Calculated properties

Calculations on Sb on the Si site in TiSi2 in Fddd with r2SCAN meta-GGA yield a Sb Bader charge of -0.59 e, a magnetic moment on the Sb atom of 0 μ_B, a relaxation volume of 9.8 Å³, a minimum Sb-Ti distance of 2.62 Å and a minimum Sb-Si distance of 2.68 Å.

Calculations on the reaction Sc(Me-amd)Cp2(g) + 1/2 Si2Cl6(g) → ScSi(s) + 2 CpH(g) + 2 C2H2(g) + N2(g) + 3 HCl(g) (Me-amd: N,N'-dimethylacetamidinate) with ωB97M-V with measured sublimation enthalpies and rev-vdW-DF2's formation energy of the solid (remark: this method missed its lab check) yield a reaction enthalpy at 298 K of 9.66 eV.